Simulation summary

NbHfSi2 in Pmc2_1 by r²SCAN => small-sphere absorption in water over the 400–700 nm range 14 μm²/μm³, small-sphere absorption in water over the 700–1350 nm range 5.2 μm²/μm³
Sn6Nb6Y in Immm by r²SCAN => small-sphere absorption in water over the 400–700 nm range 14 μm²/μm³, small-sphere absorption in water over the 700–1350 nm range 4.8 μm²/μm³
AlB2-type UB2 by r²SCAN => small-sphere absorption in water over the 400–700 nm range 12 μm²/μm³, small-sphere absorption in water over the 700–1350 nm range 3.7 μm²/μm³
MoTi2Sc in P4/mmm by r²SCAN => small-sphere absorption in water over the 400–700 nm range 12 μm²/μm³, small-sphere absorption in water over the 700–1350 nm range 5.4 μm²/μm³
PtSe2 in Cmcm by r²SCAN => small-sphere absorption in water over the 400–700 nm range 12 μm²/μm³, small-sphere absorption in water over the 700–1350 nm range 1.9 μm²/μm³
Bi2AuSr4Sb2 in C2/m by r²SCAN+rVV10 => small-sphere absorption in water over the 400–700 nm range 12 μm²/μm³, small-sphere absorption in water over the 700–1350 nm range 2.3 μm²/μm³
Rh4ScLa2P3 in P-4m2 by r²SCAN => small-sphere absorption in water over the 400–700 nm range 10 μm²/μm³, small-sphere absorption in water over the 700–1350 nm range 5.3 μm²/μm³
Ag2RbBr4 in P4_2/mmc by r²SCAN+rVV10 => small-sphere absorption in water over the 400–700 nm range 8.7 μm²/μm³, small-sphere absorption in water over the 700–1350 nm range 3.8 μm²/μm³